Calculations on Rh2CoSe3S (R-3m) with DFT (r2SCAN) yield a mixing energy relative to CoRh2S4 and CoRh2Se4 in the Fd-3m structure of 9.391 meV atom⁻¹. Calculations on Rh2CoSe2S2 (Imma) with SevenNet-0 (machine-learned potential) (remark: doubtful: the cell and its end members may not have kept one structure) yield a mixing energy relative to CoRh2S4 and CoRh2Se4 in the Fd-3m structure of 8.858 meV atom⁻¹.